Calculated properties

| formula | symmetry | case | theory | remark | result |
|---|---|---|---|---|---|
| amorphous indium-gallium oxide (1:1 In:Ga) | - | Ga atom (neighbours O at 1.82, 1.85 and 1.86 Å; H at 1.60 Å; nearest metal Ga at 3.05 Å; 1.6 Å from the defect) at interstitial H (charge -1; as H on metal; nearest metals Ga at 1.6 Å, In at 1.9 Å, Ga at 2.7 Å, In at 2.9 Å and Ga at 3.0 Å) | DFT-r2SCAN | such values missed their lab check; a learned potential made the glass; usually not the lowest form at this charge | quadrupole coupling C_Q of ⁷¹Ga 16.4 MHz; field-gradient asymmetry η 0.20 |
| reaction [Y(H$_{2}$O)$_{8}$]³⁺ + Cl⁻ ⇌ [YCl(H$_{2}$O)$_{7}$]²⁺ + H$_{2}$O in aqueous solution | - | - | PBE0-D3(BJ)/SMD//B3LYP-D4 with no outer waters | the same calculation in ωB97M-V/SMD missed its lab check; the method's mean absolute error on like measurements is 8.8 log units | log10 of the binding constant at 25 °C 6.2 |
| MoOCl4 adsorbed on α-cristobalite SiO2(101) with 4.9 single silanols per nm² | - | coverage 0.61 per nm², intact | RPA@PBEsol//r²SCAN+rVV10 | not checked against measurements | adsorption energy (negative if bound) -0.75 eV |
| a-SiO$_{2}$/a-InGaZnO$_{4}$ stack (model 2) | - | O atom (bonded to 1 Ga at 1.89 Å, 2 Zn at 1.91 to 2.20 Å and 1 In at 2.09 Å; 2.9 Å into the amorphous InGaZnO4 from the interface) in a stack | HSE06 ΔSCF | atoms' shifts narrowly missed their lab check; one small model of the interface | core-level O 1s binding-energy shift (relative to the mean line inside the amorphous InGaZnO4) 0.02 eV |
| InGaZnO$_{4}$ (amorphous, low density, 5.53 g/cm³) | - | O atom (bonded to 1 In, 1 Ga and 1 Zn at 1.80 to 2.17 Å), quenched structure 4, no defects | HSE06 on r²SCAN geometries | such values missed their lab check; a learned potential made the glass | quadrupole coupling C_Q of ¹⁷O 4.91 MHz |
| amorphous phase of In-Ga-Zn-O with 3:1:2 cation stoichiometry | - | O atom (bonded to 2 In and 2 Zn; 3.01 Å from the defect) at interstitial H (charge -1; as H on metal; nearest metals Zn at 1.7 Å, In at 1.9 Å, Ga at 2.4 Å, Zn at 3.2 Å and In at 3.3 Å) | HSE06 on r²SCAN geometries | such values missed their lab check; a learned potential made the glass; usually not the lowest form at this charge | quadrupole coupling C_Q of ¹⁷O -2.66 MHz |
| Ru (0001), bare | - | reaction [C5H14NSi]* + HfCl4 → Cl* + [C5H14NSi]HfCl3* at a full inhibitor layer of (dimethylamino)trimethylsilane (bound by SiMe3(NMe2) → SiC5H14N* + ½ H2; 1.9 per nm²), in-plane cell area 1.57 nm², pressure of the gas 10 Pa | transition-state theory on optB88-vdW//r²SCAN+rVV10 | not checked against measurements; with estimated vibrations | log10 of the rate constant of the reaction from the adsorbed state in s⁻¹ (250 °C) 1.4 |
| Nb$_{7}$B$_{6}$C$_{3}$ | Cmmm | after r2SCAN structural relaxation, unit cell with a < c < b | r²SCAN+SOC + Boltzmann transport with a constant mean free path | the same calculation in r2SCAN missed its lab check; so anisotropic that a polycrystal's value can lie far from the mean | ordinary weak-field Hall coefficient at 295 K (negative if electron-like) (field along a) -5.15 ×10⁻¹⁰ m³/C; ordinary weak-field Hall coefficient at 295 K (negative if electron-like) (field along b) -8.17 ×10⁻¹⁰ m³/C; ordinary weak-field Hall coefficient at 295 K (negative if electron-like) (field along c) -2.72 ×10⁻¹⁰ m³/C; ordinary weak-field Hall coefficient at 295 K (negative if electron-like) (averaged over directions) -5.35 ×10⁻¹⁰ m³/C |
| gaseous Zn(NH2)2 | - | name: diamidozinc | PBE0-D3(BJ)//ωB97X-D3(BJ) | not checked against measurements; the ion is at best metastable | adiabatic electron affinity -0.19 eV; anion vertical detachment energy 0.50 eV |
| gas-phase reaction HF + Si(CH3)(OSiH3)3 → CH4 + SiF(OSiH3)3 | - | second reactant: a molecular model of a methyl; surface modeled: a low-k organosilicate | ωB97M-V//ωB97X-D3(BJ) | not checked against measurements | reaction enthalpy at 298 K -143.6 kJ/mol; Gibbs energy of reaction at 100 °C and 1 bar -144.2 kJ/mol; Gibbs energy of reaction at 200 °C and 1 bar -143.8 kJ/mol; Gibbs energy of reaction at 300 °C and 1 bar -143.1 kJ/mol; Gibbs energy of reaction at 400 °C and 1 bar -142.2 kJ/mol |
| the aqueous cleavage of the Si-O bond of Si(OH)2-O in the ring Si(OH)2O(SiH2O) (a cluster model of strained SiO2) by HF2⁻ | - | 3 further explicit waters, etchant at 1 mol/L, associative path | DLPNO-CCSD(T)/CBS//B3LYP-D4 plus ωB97M-V/SMD solvation | this method missed its lab check | Gibbs energy of the reactant complex relative to the separated reactants (25 °C) 11.8 kJ/mol; Gibbs energy of the first transition state relative to the separated reactants (Si-F forms and H transfer, 25 °C) 26.3 kJ/mol; Gibbs energy of the intermediate relative to the separated reactants (adduct, 25 °C) -35.9 kJ/mol; Gibbs energy of the second transition state relative to the separated reactants (Si-O breaks and H transfer, 25 °C) -34.2 kJ/mol; Gibbs energy of the product complex relative to the separated reactants (25 °C) -101.7 kJ/mol |
| C$_{6}$H$_{6}$ adsorbed on the Ir (211) facet | - | - | rev-vdW-DF2 | this method missed its lab check on binding energies | harmonic free energy of adsorption at 10 Pa (200 °C) -1.36 eV; harmonic free energy of adsorption at 10 Pa (300 °C) -1.08 eV; harmonic free energy of adsorption at 10 Pa (400 °C) -0.82 eV |
| gas-phase reaction Hf(N(CH3)2)3Cp + HOSiH2OSiH2OH → Hf(OSiH2OSiH2OH)(N(CH3)2)2Cp + HN(CH3)2 | - | second reactant: a molecular model of a pair of neighbouring silanols; surface modeled: silica | PW6B95-D3(BJ)//ωB97X-D3(BJ) | not checked against measurements; a proton relay through the neighboring OH wasn't searched, and can be far lower | activation enthalpy at 298 K (from separated reactants, singlet path) -52.1 kJ/mol |
| aqueous conversion of [Ga(C2H5O7P2)(OH)(H2O)2]⁻ (trigonal bipyramidal, singlet, ligand bound by 2 phosphoryl O, protonated at alcohol O and phosphoryl O) to [Ga(C2H6O7P2)(OH)2]⁻ (tetrahedral, singlet, ligand bound by 2 phosphoryl O, protonated at alcohol O and phosphoryl O ×2) | - | balanced by liquid water; ligand, in any protonation state: 1-hydroxyethane-1,1-diphosphonate | ωB97M-V/SMD//B3LYP-D4 with no outer waters | not checked against measurements | standard Gibbs energy change at 25 °C -2.2 kJ/mol |
| the gas-phase dissociative electron attachment e⁻ + SnMe(OMe)3 → Sn(OMe)3 + CH3⁻ | - | - | PBE0-D3(BJ)//ωB97X-D3(BJ) | not checked against measurements | thermochemical threshold energy at 0 K 2.82 eV |
| the reaction Al(N(CH3)2)2* + TiBr4* → Al(N(CH3)2)2Br* + TiBr3* on Al-terminated γ-TiAl(110) | - | - | r²SCAN+rVV10//rev-vdW-DF2 | the same calculation in rev-vdW-DF2 missed its lab check; the energy of spin polarization is rev-vdW-DF2's; the program warned about an electronic state; close to its periodic image, so may depend on the cell's size; a lower minimum lies just before the saddle; the slab's lower magnetic state isn't used | activation barrier from the separately adsorbed reactants 0.30 eV |
| gaseous SbH | - | name: antimony monohydride | ωB97M-V//ωB97X-D3(BJ) | not checked against measurements | vertical ionization energy 8.57 eV; adiabatic ionization energy 8.58 eV; vertical electron affinity 1.25 eV; adiabatic electron affinity 1.26 eV; anion vertical detachment energy 1.25 eV |
| reaction 4/3 RuAl(s) + RuCl4(g) → 7/3 Ru(s) + 2/3 [AlCl3]2(g) | - | - | optB88-vdW//rev-vdW-DF2 | this method missed its lab check, putting depositions too far uphill | electronic reaction energy -5.15 eV; reaction free energy with each gas at 1 bar (200 °C) -4.80 eV; reaction free energy with each gas at 1 bar (300 °C) -4.74 eV; reaction free energy with each gas at 1 bar (400 °C) -4.68 eV |
| Au | Fm-3m | one hydrogen atom captured by a single vacancy, H at a site neighboring 3 Au | PBEsol on rescaled r²SCAN geometries | - | binding energy of interstitial H to the vacancy (positive if they attract, without zero-point energy) 0.36 eV; binding energy of interstitial H to the vacancy (positive if they attract, with zero-point energy from r2SCAN) 0.34 eV |
| ilmenite-type SrCeO3 | - | stress-free, space group R-3 | r²SCAN+rVV10 | not checked against measurements; the ilmenite-type cell's phonons weren't tested | shortest lattice constant 6.067 Å; middle lattice constant 6.067 Å; longest lattice constant 15.653 Å; volume per formula unit 83.15 Å³; largest displacement from an ideal site 0.10 Å |
| clean (100) surface of TiN | - | reaction Ta(NMe2)5 → C10H29N5Ta* + H* (by C-H scission, with the H going to the surface's N; Ta(NMe2)5 = pentakis(dimethylamido)tantalum), 1.16 nm² surface unit cell | r²SCAN+rVV10 | crowded by its periodic images | H-N distance at the transition state (a bond that the reaction forms) 1.28 Å; C-H distance at the transition state (a bond that the reaction breaks) 1.52 Å; lower bound on the transition state's imaginary frequency 1357 cm-1 |
| SiH$_{3}$F on the Mo/Si-terminated (110) surface of tetragonal MoSi$_{2}$ | - | - | r²SCAN+rVV10//rev-vdW-DF2 | the same calculation in rev-vdW-DF2 missed its lab check on binding energies | harmonic free energy of adsorption at 10 Pa (200 °C) -0.36 eV; harmonic free energy of adsorption at 10 Pa (300 °C) -0.11 eV; harmonic free energy of adsorption at 10 Pa (400 °C) 0.13 eV |
| free-standing HfO$_{2}$ slab (parent phase: polar orthorhombic Pca21, orientation: (100), cation layers: 8) | - | polar axis ∥ c, double-sided H$_{2}$O adsorption at 2 per 25 Å² per face | LDA on r²SCAN+rVV10 geometries | not checked against measurements; sensitive to the arrangement of H | magnitude of the difference between its faces' vacuum levels 0.00 eV |
| α-Al2O3 | R-3c | interstitial O next to interstitial O, charge +2, spin 1, about C1 symmetry, nucleus: O with 4 Al at 1.87 to 1.99 Å, 2.41 Å from the atom with the most spin | PBEsol on HSE06 geometries | - | isotropic ¹⁷O hyperfine coupling a -3.98 MHz; axial ¹⁷O hyperfine coupling b (A∥ = a + 2b) -6.92 MHz; quadrupole coupling eQVzz/h of ¹⁷O 1.51 MHz; net spin on the atom (in its Voronoi cell) 0.083 electrons |
| amorphous HfO$_{2}$/amorphous InGaZnO$_{4}$ heterostructure | - | In atom (bonded to 6 O at 2.11 to 2.33 Å; 4.5 Å into the amorphous InGaZnO4 from the interface) in a stack | DFT-HSE06 | one small model of the interface | intrinsic-atomic-orbital (IAO) charge of In (ground state) 1.24 e |
| gaseous Ru(EtCp)Et(CO)2⁻ | - | doublet, anion of: dicarbonyl(ethyl)(ethylcyclopentadienyl)ruthenium | ωB97X-D3(BJ) | - | Hirshfeld spin population on the ethylcyclopentadienyl ligand 0.15; Hirshfeld spin population on the ethyl ligand 0.01; lowest Hirshfeld spin population on one carbonyl ligand 0.02; highest Hirshfeld spin population on one carbonyl ligand 0.50 |
| gas-phase reaction SiCl4(NH2Me) → SiCl4 + MeNH2 | - | - | ωB97M-V//PBE0-D3(BJ) | not checked against measurements | bond dissociation enthalpy at 298 K 23.3 kJ/mol; Gibbs energy of reaction at 298 K and 1 bar -23 kJ/mol; Gibbs energy of reaction at 500 K and 1 bar -56 kJ/mol; Gibbs energy of reaction at 700 K and 1 bar -88 kJ/mol |
| native-oxide model for ruthenium consisting of a disordered RuO$_{2}$ layer on Ru(0001) with 3.8 OH per square nanometre | - | reaction OH* + AcOH → OAc* + H2O (AcOH = acetic acid), in-plane cell area 1.57 nm², pressure of the gas 10 Pa | transition-state theory on r²SCAN+rVV10 | this method missed its lab check on sticking probabilities; an upper limit; no saddle was found; one patch of a glass that a learned potential made; the path is probably at a poor site | log10 of the reaction probability per collision (250 °C) 0.0 |
| amorphous Si$_{3}$N$_{4}$ with NH$_{2}$ and NH surface densities of 4.3 and 4.3 nm⁻² | - | etch step (*N)3Si(NH2) + HF(g) → (*N)2SiF(NH2) + *NH (HF breaking the Si-N back bond, with a neighbouring group of the surface as the proton's relay), four-coordinate Si site, Si-N = 1.73/1.73/1.79/1.79 Å in the initial state, 1.79 Å bond dissociates, 1.16 nm² periodic cell | r²SCAN+rVV10 | not checked against measurements; one patch of a glass that a learned potential made; one site of one small amorphous model; the surface is metastable, as it has a lower form | adsorption energy before reaction (negative if bound) -1.01 eV; reaction energy (from the separated reactants to the product, at the best site found) -2.21 eV |
| hydroxylated monoclinic ZrO2(-111), with 4.5 bridging OH per nm² | - | reaction C4H12NOSi* + H* → C4H13NOSi at a full inhibitor layer of bis(dimethylamino)dimethylsilane (bound by SiMe2(NMe2)2 + H* → SiC4H12N* + C2H7N; 2.3 per nm²), 1.33 nm² cell | transition-state theory on ωB97M-V//r²SCAN+rVV10 | r2SCAN+rVV10 missed its lab check on layers' densities and losses | Arrhenius activation energy of the forward reaction (250 °C) 0.78 eV; log10 of the rate constant of the forward reaction in s⁻¹ (250 °C) 5.2; log10 of the reverse rate constant in s⁻¹ (250 °C) 12.5; Arrhenius activation energy of desorption of the gaseous product (250 °C) 1.83 eV; log10 of the rate constant of desorption of the gaseous product in s⁻¹ (250 °C) 2.7 |
| Y-substituted Zn$_{0.67}$Mg$_{0.33}$O in the rocksalt structure (cation-site occupancy: 4.17% Y, 2.08% compensating vacancies) | - | zero external stress, random alloy modelled by one Zn$_{29}$Mg$_{16}$Y$_{2}$O$_{48}$ SQS | DFT (LDA) | the same calculation in r2SCAN+rVV10 missed its lab check | energy relative to the wurtzite phase 16.2 meV per formula unit |
| amorphous phase of In-Ga-Zn-O with 1:3:2 cation stoichiometry | - | Ga atom (bonded to 4 O; 2.47 Å from the defect) at interstitial H (charge +1; as a hydroxyl; nearest metals Ga at 2.5 Å, Zn at 2.6 Å, Zn at 2.6 Å, Zn at 2.7 Å and Zn at 2.7 Å) | HSE06 on r²SCAN geometries | such values missed their lab check; a learned potential made the glass | quadrupole coupling C_Q of ⁷¹Ga 21.1 MHz |